- CeCo9Si4 (I4/mcm): r2SCAN meta-GGA states at the Fermi level 0.42 per eV per atom
- Li6CuO4 (P4_2/nmc): r2SCAN meta-GGA electron effective mass 13.00 electron masses
- LiAcSi (P6_3/mmc): r2SCAN meta-GGA formation energy -0.56 eV per atom
- Rb2SrUTe4 (P2/m): r2SCAN+rVV10 electron density of states mass 3.1 m_e, effective density of conduction states at 300 K 1.3e+20 per cm³, distance to the next conduction band of its spin 0.27 eV, distance to the conduction bottom of the other spin 1.11 eV, hole mass 1.1 m_e, hole density of states mass 1.2 m_e
- LaNiPdZn (R3m): r2SCAN meta-GGA calculated band gap 0.00 eV
- C28H22Ag2Cl2O8 (P-1): r2SCAN+rVV10 electrons per atom (filled shells, O 2p) 4.7, band centre from the valence band top (filled shells, O 2p) -4.49 eV, electrons per atom (filled shells, Cl 3p) 1.4, band centre from the valence band top (filled shells, Cl 3p) -9.06 eV
- half-Heusler MnPdSb: r2SCAN meta-GGA elastic constant (C11) 128 GPa, elastic constant (C12) 90.0 GPa, elastic constant (C44) 39.3 GPa
- Rb2PbCdCl6 (Fm-3m): r2SCAN+rVV10 electrons per atom (filled shells, Rb 4p) 6.0, band centre from the valence band top (filled shells, Rb 4p) -10.12 eV, electrons per atom (filled shells, Pb 6s) 2.0, band centre from the valence band top (filled shells, Pb 6s) -6.07 eV, electrons per atom (filled shells, Pb 6p) 1.3, electrons per atom (filled shells, Cd 4d) 10
- PbSn3Te4 (Pm-3m): r2SCAN+rVV10 bulk over shear modulus 1.56, longitudinal sound speed 3.50 km/s, transverse sound speed 2.06 km/s, mean sound speed 2.28 km/s, Debye temperature 213 K, minimum lattice thermal conductivity 0.42 W/(m K)
- Sb2S3 (C2/m): r2SCAN+rVV10 elastic constant (C44) 19.6 GPa, elastic constant (C55) 2.5 GPa, elastic constant (C66) 8.6 GPa, elastic constant (C15) -5.9 GPa, elastic constant (C25) -2.6 GPa, elastic constant (C35) -3.7 GPa
- NiPt3O6 (Cmmm): HSE06 hybrid DFT sizes of the largest moments within atomic spheres (Ni) 1.75 μB
- Y2MnCo2 (Immm): r2SCAN meta-GGA shear modulus 33.0 GPa, Young's modulus 87.3 GPa, Poisson ratio 0.32, density 6.18 g/cm³, hydrostatic bulk modulus 81.7 GPa, universal anisotropy index 0.50